Computed values

When Au4 Cu1 Pd1 (space group #12) is calculated with r2SCAN (remark: elastically unstable), the elastic constant (C11) is 231 GPa, the elastic constant (C12) is 119 GPa, the elastic constant (C13) is 132 GPa, the elastic constant (C22) is 230 GPa, the elastic constant (C23) is 108 GPa and the elastic constant (C33) is 237 GPa.
We ran r2SCAN+U on O4 Ti1 V1 (space group #65) and found that its elastic constant (C44) is 127 GPa, its elastic constant (C55) is 146 GPa and its elastic constant (C66) is 56.4 GPa.
We ran r2SCAN+rVV10 on K3NaZr2Te6 (space group C2/m) and found that its elastic constant (C46) is 8.0 GPa.
When MnGaIrO6 (space group C2/c) is calculated with r2SCAN+U, the elastic constant (C11) is 275 GPa, the elastic constant (C12) is 121 GPa, the elastic constant (C13) is 98.3 GPa, the elastic constant (C22) is 367 GPa, the elastic constant (C23) is 110 GPa and the elastic constant (C33) is 208 GPa.
When caesium sulfamate (space group #14) is calculated with r2SCAN, the elastic constant (C11) is 39.2 GPa, the elastic constant (C12) is 16.1 GPa, the elastic constant (C13) is 10.4 GPa, the elastic constant (C22) is 38.0 GPa, the elastic constant (C23) is 6.3 GPa and the elastic constant (C33) is 20.7 GPa.
We ran r2SCAN+rVV10 on F6 In1 Ir1 (space group #12) and found that its elastic constant (C46) is 6.9 GPa.
We ran r2SCAN+rVV10 on Nb2 S11 Tl4 (space group #2) and found that its elastic constant (C45) is 0.1 GPa, its elastic constant (C46) is 0.2 GPa and its elastic constant (C56) is 0.5 GPa.
We ran r2SCAN+rVV10 on magnesium metagermanate (space group #11) and found that its elastic constant (C44) is 5.2 GPa, its elastic constant (C55) is 26.2 GPa, its elastic constant (C66) is 68.3 GPa, its elastic constant (C15) is 14.0 GPa, its elastic constant (C25) is 13.6 GPa and its elastic constant (C35) is -11.5 GPa.